{"formula": "gaseous Ir(MeCp)(C4H6)", "case": "name: (butadiene)(methylcyclopentadienyl)iridium", "xc": "G0W0@ωB97X-D3(BJ)//ωB97X-D3(BJ)", "remark": "not checked against measurements", "binding energy of occupied level 7 (counted from the highest, with levels of like energy grouped) [eV]": 12.7, "binding energy of occupied level 8 (counted from the highest, with levels of like energy grouped) [eV]": 12.8, "binding energy of occupied level 9 (counted from the highest, with levels of like energy grouped) [eV]": 13.0, "binding energy of occupied level 10 (counted from the highest, with levels of like energy grouped) [eV]": 13.5, "binding energy of occupied level 11 (counted from the highest, with levels of like energy grouped) [eV]": 14.0, "binding energy of occupied level 12 (counted from the highest, with levels of like energy grouped) [eV]": 14.6}
{"formula": "gaseous BCl2(dmae)", "case": "name: dichloro(2-dimethylaminoethoxy)borane", "xc": "G0W0@ωB97X-D3(BJ)//ωB97X-D3(BJ)", "binding energy of occupied level 7 (counted from the highest, with levels of like energy grouped) [eV]": 13.0, "binding energy of occupied level 8 (counted from the highest, with levels of like energy grouped) [eV]": 14.0, "binding energy of occupied level 9 (counted from the highest, with levels of like energy grouped) [eV]": 14.1, "binding energy of occupied level 10 (counted from the highest, with levels of like energy grouped) [eV]": 14.4, "binding energy of occupied level 11 (counted from the highest, with levels of like energy grouped) [eV]": 14.5, "binding energy of occupied level 12 (counted from the highest, with levels of like energy grouped) [eV]": 15.2}
{"formula": "gaseous TMDSO", "case": "name: 1,1,3,3-tetramethyldisiloxane", "xc": "G0W0@ωB97X-D3(BJ)//ωB97X-D3(BJ)", "binding energy of occupied level 7 (counted from the highest, with levels of like energy grouped) [eV]": 14.0, "binding energy of occupied level 8 (counted from the highest, with levels of like energy grouped) [eV]": 14.3, "binding energy of occupied level 9 (counted from the highest, with levels of like energy grouped) [eV]": 14.6, "binding energy of occupied level 10 (counted from the highest, with levels of like energy grouped) [eV]": 15.0, "binding energy of occupied level 11 (counted from the highest, with levels of like energy grouped) [eV]": 16.0, "binding energy of occupied level 12 (counted from the highest, with levels of like energy grouped) [eV]": 18.1}
{"formula": "gaseous GeF3Cl", "case": "name: chlorotrifluorogermane", "xc": "G0W0@ωB97X-D3(BJ)//ωB97X-D3(BJ)", "remark": "not checked against measurements", "binding energy of occupied level 7 (counted from the highest, with levels of like energy grouped) [eV]": 20.7, "binding energy of occupied level 8 (counted from the highest, with levels of like energy grouped) [eV]": 26.8, "binding energy of occupied level 9 (counted from the highest, with levels of like energy grouped) [eV]": 37.7}
{"formula": "gaseous Pd(CO)4", "case": "name: tetracarbonylpalladium", "xc": "G0W0@ωB97X-D3(BJ)//ωB97X-D3(BJ)", "remark": "not checked against measurements", "binding energy of occupied level 7 (counted from the highest, with levels of like energy grouped) [eV]": 35.4}
{"formula": "gaseous PhNO2", "case": "name: nitrobenzene", "xc": "G0W0@ωB97X-D3(BJ)//ωB97X-D3(BJ)", "binding energy of occupied level 7 (counted from the highest, with levels of like energy grouped) [eV]": 15.4, "binding energy of occupied level 8 (counted from the highest, with levels of like energy grouped) [eV]": 15.9, "binding energy of occupied level 9 (counted from the highest, with levels of like energy grouped) [eV]": 16.0, "binding energy of occupied level 10 (counted from the highest, with levels of like energy grouped) [eV]": 17.3, "binding energy of occupied level 11 (counted from the highest, with levels of like energy grouped) [eV]": 17.5, "binding energy of occupied level 12 (counted from the highest, with levels of like energy grouped) [eV]": 17.8}
{"formula": "gaseous AlMe(acac)", "case": "name: (acetylacetonato)(methyl)aluminium", "xc": "G0W0@ωB97X-D3(BJ)//ωB97X-D3(BJ)", "remark": "not checked against measurements", "binding energy of occupied level 7 (counted from the highest, with levels of like energy grouped) [eV]": 13.1, "binding energy of occupied level 8 (counted from the highest, with levels of like energy grouped) [eV]": 13.1, "binding energy of occupied level 9 (counted from the highest, with levels of like energy grouped) [eV]": 13.8, "binding energy of occupied level 10 (counted from the highest, with levels of like energy grouped) [eV]": 14.2, "binding energy of occupied level 11 (counted from the highest, with levels of like energy grouped) [eV]": 14.9, "binding energy of occupied level 12 (counted from the highest, with levels of like energy grouped) [eV]": 14.9}
{"formula": "gaseous HfHCl2", "case": "name: dichlorohydridohafnium", "xc": "G0W0@ωB97X-D3(BJ)//ωB97X-D3(BJ)", "remark": "not checked against measurements", "binding energy of occupied level 7 (counted from the highest, with levels of like energy grouped) [eV]": 24.8}
{"formula": "gaseous Si2H5", "case": "name: disilanyl radical", "xc": "G0W0@ωB97X-D3(BJ)//ωB97X-D3(BJ)", "remark": "not checked against measurements", "binding energy of occupied level 7 (counted from the highest, with levels of like energy grouped) [eV]": 16.5, "binding energy of occupied level 8 (counted from the highest, with levels of like energy grouped) [eV]": 17.0, "binding energy of occupied level 9 (counted from the highest, with levels of like energy grouped) [eV]": 18.6}
{"formula": "gaseous LaCl2(OiPr)", "case": "name: dichloro(isopropoxo)lanthanum", "xc": "G0W0@ωB97X-D3(BJ)//ωB97X-D3(BJ)", "remark": "not checked against measurements", "binding energy of occupied level 7 (counted from the highest, with levels of like energy grouped) [eV]": 13.0, "binding energy of occupied level 8 (counted from the highest, with levels of like energy grouped) [eV]": 13.4, "binding energy of occupied level 9 (counted from the highest, with levels of like energy grouped) [eV]": 14.0, "binding energy of occupied level 10 (counted from the highest, with levels of like energy grouped) [eV]": 14.9, "binding energy of occupied level 11 (counted from the highest, with levels of like energy grouped) [eV]": 15.4, "binding energy of occupied level 12 (counted from the highest, with levels of like energy grouped) [eV]": 16.2}
{"formula": "gaseous La(tBu)Cl2", "case": "name: (tert-butyl)dichlorolanthanum", "xc": "G0W0@ωB97X-D3(BJ)//ωB97X-D3(BJ)", "remark": "not checked against measurements", "binding energy of occupied level 7 (counted from the highest, with levels of like energy grouped) [eV]": 13.6, "binding energy of occupied level 8 (counted from the highest, with levels of like energy grouped) [eV]": 14.0, "binding energy of occupied level 9 (counted from the highest, with levels of like energy grouped) [eV]": 14.4, "binding energy of occupied level 10 (counted from the highest, with levels of like energy grouped) [eV]": 15.6, "binding energy of occupied level 11 (counted from the highest, with levels of like energy grouped) [eV]": 18.2, "binding energy of occupied level 12 (counted from the highest, with levels of like energy grouped) [eV]": 22.7}
{"formula": "gaseous BBr3(PMe3)", "case": "name: tribromo(trimethylphosphine)boron", "xc": "G0W0@ωB97X-D3(BJ)//ωB97X-D3(BJ)", "binding energy of occupied level 7 (counted from the highest, with levels of like energy grouped) [eV]": 15.4, "binding energy of occupied level 8 (counted from the highest, with levels of like energy grouped) [eV]": 15.4, "binding energy of occupied level 9 (counted from the highest, with levels of like energy grouped) [eV]": 16.0, "binding energy of occupied level 10 (counted from the highest, with levels of like energy grouped) [eV]": 16.7, "binding energy of occupied level 11 (counted from the highest, with levels of like energy grouped) [eV]": 19.5}
{"formula": "gaseous Bi(OH)2", "case": "name: dihydroxobismuth", "xc": "G0W0@ωB97X-D3(BJ)//ωB97X-D3(BJ)", "remark": "not checked against measurements", "binding energy of occupied level 7 (counted from the highest, with levels of like energy grouped) [eV]": 14.7, "binding energy of occupied level 8 (counted from the highest, with levels of like energy grouped) [eV]": 16.1, "binding energy of occupied level 9 (counted from the highest, with levels of like energy grouped) [eV]": 18.8, "binding energy of occupied level 10 (counted from the highest, with levels of like energy grouped) [eV]": 19.6, "binding energy of occupied level 11 (counted from the highest, with levels of like energy grouped) [eV]": 29.9}
{"formula": "gaseous SeH(OiPr)", "case": "name: hydrido(isopropoxo)selenium", "xc": "G0W0@ωB97X-D3(BJ)//ωB97X-D3(BJ)", "binding energy of occupied level 7 (counted from the highest, with levels of like energy grouped) [eV]": 14.0, "binding energy of occupied level 8 (counted from the highest, with levels of like energy grouped) [eV]": 14.2, "binding energy of occupied level 9 (counted from the highest, with levels of like energy grouped) [eV]": 15.1, "binding energy of occupied level 10 (counted from the highest, with levels of like energy grouped) [eV]": 15.7, "binding energy of occupied level 11 (counted from the highest, with levels of like energy grouped) [eV]": 16.7, "binding energy of occupied level 12 (counted from the highest, with levels of like energy grouped) [eV]": 19.4}
{"formula": "gaseous GeHMeCl2", "case": "name: dichloro(methyl)germane", "xc": "G0W0@ωB97X-D3(BJ)//ωB97X-D3(BJ)", "binding energy of occupied level 7 (counted from the highest, with levels of like energy grouped) [eV]": 18.1}
{"formula": "gaseous MnBr(CO)5", "case": "name: bromopentacarbonylmanganese", "xc": "G0W0@ωB97X-D3(BJ)//ωB97X-D3(BJ)", "remark": "not checked against measurements", "binding energy of occupied level 7 (counted from the highest, with levels of like energy grouped) [eV]": 15.4, "binding energy of occupied level 8 (counted from the highest, with levels of like energy grouped) [eV]": 16.5, "binding energy of occupied level 9 (counted from the highest, with levels of like energy grouped) [eV]": 17.0, "binding energy of occupied level 10 (counted from the highest, with levels of like energy grouped) [eV]": 17.6, "binding energy of occupied level 11 (counted from the highest, with levels of like energy grouped) [eV]": 19.6, "binding energy of occupied level 12 (counted from the highest, with levels of like energy grouped) [eV]": 20.3}
{"formula": "gaseous SiMe2(OMe)2", "case": "name: dimethoxydimethylsilane", "xc": "G0W0@ωB97X-D3(BJ)//ωB97X-D3(BJ)", "binding energy of occupied level 7 (counted from the highest, with levels of like energy grouped) [eV]": 14.2, "binding energy of occupied level 8 (counted from the highest, with levels of like energy grouped) [eV]": 14.5, "binding energy of occupied level 9 (counted from the highest, with levels of like energy grouped) [eV]": 15.3, "binding energy of occupied level 10 (counted from the highest, with levels of like energy grouped) [eV]": 15.7, "binding energy of occupied level 11 (counted from the highest, with levels of like energy grouped) [eV]": 15.9, "binding energy of occupied level 12 (counted from the highest, with levels of like energy grouped) [eV]": 16.4}
{"formula": "gaseous Al(OH)2", "case": "name: dihydroxoaluminium", "xc": "G0W0@ωB97X-D3(BJ)//ωB97X-D3(BJ)", "remark": "not checked against measurements", "binding energy of occupied level 7 (counted from the highest, with levels of like energy grouped) [eV]": 16.6, "binding energy of occupied level 8 (counted from the highest, with levels of like energy grouped) [eV]": 17.9, "binding energy of occupied level 9 (counted from the highest, with levels of like energy grouped) [eV]": 30.6}
{"formula": "gaseous YCl2I", "case": "name: dichloroiodoyttrium", "xc": "G0W0@ωB97X-D3(BJ)//ωB97X-D3(BJ)", "remark": "not checked against measurements", "binding energy of occupied level 7 (counted from the highest, with levels of like energy grouped) [eV]": 20.7, "binding energy of occupied level 8 (counted from the highest, with levels of like energy grouped) [eV]": 24.2, "binding energy of occupied level 9 (counted from the highest, with levels of like energy grouped) [eV]": 34.2}
{"formula": "gaseous LaCl2(OtBu)", "case": "name: (tert-butoxo)dichlorolanthanum", "xc": "G0W0@ωB97X-D3(BJ)//ωB97X-D3(BJ)", "remark": "not checked against measurements", "binding energy of occupied level 7 (counted from the highest, with levels of like energy grouped) [eV]": 13.1, "binding energy of occupied level 8 (counted from the highest, with levels of like energy grouped) [eV]": 13.4, "binding energy of occupied level 9 (counted from the highest, with levels of like energy grouped) [eV]": 14.2, "binding energy of occupied level 10 (counted from the highest, with levels of like energy grouped) [eV]": 15.6, "binding energy of occupied level 11 (counted from the highest, with levels of like energy grouped) [eV]": 15.8, "binding energy of occupied level 12 (counted from the highest, with levels of like energy grouped) [eV]": 18.2}
{"formula": "gaseous SF5Br", "case": "name: bromopentafluorosulfur", "xc": "G0W0@ωB97X-D3(BJ)//ωB97X-D3(BJ)", "binding energy of occupied level 7 (counted from the highest, with levels of like energy grouped) [eV]": 17.9, "binding energy of occupied level 8 (counted from the highest, with levels of like energy grouped) [eV]": 18.7, "binding energy of occupied level 9 (counted from the highest, with levels of like energy grouped) [eV]": 19.2}
{"formula": "gaseous NiF(acac)", "case": "name: (acetylacetonato)fluoronickel", "xc": "G0W0@ωB97X-D3(BJ)//ωB97X-D3(BJ)", "remark": "not checked against measurements", "binding energy of occupied level 7 (counted from the highest, with levels of like energy grouped) [eV]": 11.6, "binding energy of occupied level 8 (counted from the highest, with levels of like energy grouped) [eV]": 12.1, "binding energy of occupied level 9 (counted from the highest, with levels of like energy grouped) [eV]": 12.2, "binding energy of occupied level 10 (counted from the highest, with levels of like energy grouped) [eV]": 12.3, "binding energy of occupied level 11 (counted from the highest, with levels of like energy grouped) [eV]": 12.4, "binding energy of occupied level 12 (counted from the highest, with levels of like energy grouped) [eV]": 12.4}
{"formula": "gaseous Si(NMe2)4", "case": "name: tetrakis(dimethylamino)silane", "xc": "G0W0@ωB97X-D3(BJ)//ωB97X-D3(BJ)", "binding energy of occupied level 7 (counted from the highest, with levels of like energy grouped) [eV]": 14.8, "binding energy of occupied level 8 (counted from the highest, with levels of like energy grouped) [eV]": 15.0, "binding energy of occupied level 9 (counted from the highest, with levels of like energy grouped) [eV]": 15.4, "binding energy of occupied level 10 (counted from the highest, with levels of like energy grouped) [eV]": 16.1, "binding energy of occupied level 11 (counted from the highest, with levels of like energy grouped) [eV]": 17.3, "binding energy of occupied level 12 (counted from the highest, with levels of like energy grouped) [eV]": 20.0}
{"formula": "gaseous nPrOH", "case": "name: 1-propanol", "xc": "G0W0@ωB97X-D3(BJ)//ωB97X-D3(BJ)", "binding energy of occupied level 7 (counted from the highest, with levels of like energy grouped) [eV]": 16.2, "binding energy of occupied level 8 (counted from the highest, with levels of like energy grouped) [eV]": 17.9, "binding energy of occupied level 9 (counted from the highest, with levels of like energy grouped) [eV]": 19.7}